With r²SCAN with HSE06 band edges, we obtain for Sb at the Pb position in Li8PbO6 (octalithium plumbate) [R-3, #148] (in the growth environment that most promotes this defect) (remark: further charges may be stable) an E_f(q = +1, EF = E_VBM) of -2.19 eV and an E_f(q = -1, EF = E_VBM) of 5.26 eV.

Calculations on the (110) surface of Pb9O4Br10 [P4/n] (ending in half a plane of PbBr over Br, from the bulk band edges) with r²SCAN+rVV10 yield an electron affinity χ of 3.61 eV.

Calculations on a native N interstitial neighboring a native N interstitial in AlN (aluminum nitride) with HSE06 (remark: the host may rearrange around N_i–N_i(-4); N_i–N_i(-4) may not be converged; N_i–N_i(-6) is lower with its parts further apart; the host may rearrange around N_i–N_i(-6); N_i–N_i(-6) may not be converged; at or just beyond a band edge in HSE06) yield a transition level ε(6-/4-) measured from the VBM of 5.92 eV and a transition level ε(6-/4-) measured down from the CBM of -0.32 eV.

With r²SCAN+rVV10, we obtain for a chemically disordered alloy of Sr0.756Pb0.244Se [Fm-3m, #225] a mixing enthalpy of 5.3 meV per atom, a regular-solution coefficient of the mixing energy of 0.057 eV per shared site, a ρ of 5.40 g/cm3 and a (V − V_Vegard)/V_Vegard of 0.2 %.